TiZrTe4 (P2/m, monoclinic) (uniaxial [001] strain of -3%) was studied in BEEF-vdW, where its mean atomic volume equals 30 Å3/atom.
Within r2SCAN+rVV10, NiInSb (F-43m, cubic) is found to have a calculated band-gap energy of 0.0 eV.
Hf6N2O (P-31m) was studied in HSE06 hybrid DFT (remark: doubtful: it includes the strain energy of another functional's geometry), where its formation energy per atom equals -1.5 eV per atom.
Co4LuYGe4 (Cmmm, orthorhombic) was studied in DFT (PBEsol), where its compression modulus equals 146 GPa.
Within DFT (PBEsol), RhSrSi3 (I4mm, tetragonal) is found to have a second-order elastic constant C33 of 186.5 GPa, a second-order elastic constant C44 of 60.53 GPa, an intraband plasma frequency ωp (isotropic average) of 4.337 eV, an intraband plasma frequency ωp (E ∥ ab) of 4.174 eV, an ωp ∥ c of 4.646 eV and a bulk resistivity × MFP, directional mean of 16.32 10⁻¹⁶ Ω m².
Fe7Pt2 (P-31m, trigonal) was studied in EAM (force field) (remark: without LO-TO splitting), where its maximum zone-center phonon frequency (no LO-TO splitting) equals 261 cm^-1.
Nb7W (I4/mmm) was studied in DFT (PBEsol), where its mass per unit volume equals 10.05 g/cc, its ⟨dNN⟩ equals 2.809 Å, its a-axis lattice constant equals 4.593 Å, its lattice parameter c equals 13.06 Å and its ⟨dNN⟩ (W site, 8-fold coordination) equals 2.803 Å.
Sc3As2S (P-3m1) (+2.4% biaxial strain in the (0001) plane) was studied in r2SCAN meta-GGA, where its out-of-plane strain normal to (0001) equals -1.701 %.